Computed values

Crystal & System & Method & ¹⁴N HFC principal value A_ii (lowest in magnitude) [MHz] & ¹⁴N A-tensor eigenvalue of intermediate magnitude [MHz] & Largest-magnitude principal component of the nitrogen-14 hyperfine interaction [MHz] & Core-polarization correction to the ¹⁴N Fermi-contact hyperfine coupling [MHz] \\
\hline
AlN & Vac_N-Li_Al complex, charge 0, spin 1/2, about Cs symmetry, nucleus: N with 4 Al at 1.85 to 1.91 Å, 1.85 Å from the atom with the most spin, mean of 2 alike, the lower in isotropic coupling's size of 2 such & HSE06 & 4.02 & 4.09 & 8.51 & -1.28 \\